| compound | system | functional | remark | kinetic energy (KE) of the bombarding particle after 0.8 fs [eV] | kinetic energy (KE) of the bombarding particle after 5 fs [eV] | kinetic energy (KE) of the bombarding particle after 9.3 fs [eV] | kinetic energy (KE) of the bombarding particle after 13.6 fs [eV] | kinetic energy (KE) of the bombarding particle after 18.3 fs [eV] | kinetic energy (KE) of the bombarding particle after 20.5 fs [eV] |
|---|---|---|---|---|---|---|---|---|---|
| reconstructed clean β-Si3N4(0001) | one impact of a neutral 25 eV Ne atom, normally incident, aimed 1.78 Å from N at depth 0.8 Å and 0.46 Å from Si at depth 1.9 Å, substrate temperature 0 K, depths relative to the highest substrate atom, negative above it | r²SCAN molecular dynamics | one trajectory, not a mean | 25.02 | 24.77 | 23.51 | 19.23 | 6.50 | 3.67 |